Simulation summary

* RuAl(110) (clean surface), C atom (bonded to 3 H and N) of intact adsorbed MeNH2, θ = 1.00 nm⁻²: r2SCAN on r2SCAN+rVV10 geometries atoms-in-molecules (AIM) charge on C in the ground state 0.32 e, final-state Bader charge of C, including the core-hole charge -0.81 e, gain in QTAIM electron population of the adsorbate due to the core hole (exaggerates the charge transfer) 0.39
* 4H-carborundum [P63mc, hexagonal], C self-interstitial neighboring interstitial O, 4H polytype, charge 0, on the C site with 4 Si at 1.88 to 1.90 Å, atom: C with 2 C at 1.52 to 1.53 Å and 2 Si at 1.72 to 2.01 Å, part of the defect: DFT-r2SCAN QTAIM atomic charge of C in the ground state -1.23 e
* Ru(0001)-(2×2) with 0.25 ML of O in hcp sites, C atom (bonded to 2 H, C and Ru) of intact adsorbed RuCpEt(CO)2, θ = 0.99 nm⁻²: r2SCAN on r2SCAN+rVV10 geometries (remark: at best metastable, as a reacted form is lower) atoms-in-molecules (AIM) charge on C in the ground state -0.16 e, final-state Bader charge of C, including the core-hole charge -1.08 e, gain in QTAIM electron population of the adsorbate due to the core hole (exaggerates the charge transfer) 0.75
* Si(100)-(2×1), with one H on each dimer atom, C atom (in C9H24HfN3; bonded to 3 H and C; one of 3 alike) of the adsorbed product of the step Si-H* + Hf(NEtMe)4 → Si-Hf(NEtMe)3* + HNEtMe, coverage 0.85 per nm²: r2SCAN on r2SCAN+rVV10 geometries (remark: the product may have lower forms) atoms-in-molecules (AIM) charge on C in the ground state -0.05 e, final-state Bader charge of C, including the core-hole charge -1.08 e, gain in QTAIM electron population of the adsorbate due to the core hole (exaggerates the charge transfer) 0.15, initial-state C 1s CLS range over like atoms (max − min) 0.05 eV